{"formula": "Cu(111) with F at the transition state for inward diffusion", "case": "the most weakly bound atom of an adsorbed layer of 5.9 F atoms/nm² (3 per cell), with the others left on the surface, between its most stable site on the surface and that up to 2.15 Å deep", "xc": "rev-vdW-DF2", "remark": "rough, as the saddle is mainly a motion of other atoms; the saddle leads to a state with another adatom moved", "vibrational frequency of F in the fixed host (lower of two modes across the path) [cm⁻¹]": 227, "vibrational frequency of F in the fixed host (higher of two modes across the path) [cm⁻¹]": 313}